First-principles data

Formula  Space group  Case  Theory  Theoretical band gap E_g [eV]  experiment
orthorhombic GaAl3As4  #38  (100) biaxial strain, ε = +2.4%  HSE06@PBE  1.5  unstrained Ga0.25Al0.75As (alloy, F-43m): band gap = 2.0 eV (300 K, indirect, Schottky barrier photoresponse)